Calculated properties

SrAl₂S₄ (I422), under biaxial strain of +0.8% in the (110) plane by HSE → theoretical direct band gap 4.995 eV, strain energy Es 0.888 meV per atom, average of the two in-plane principal stresses (tension taken as positive) 0.744 GPa
Mg₂GeSiN₄ (I4̄) by B3PW91 → theoretical direct band gap 5.282 eV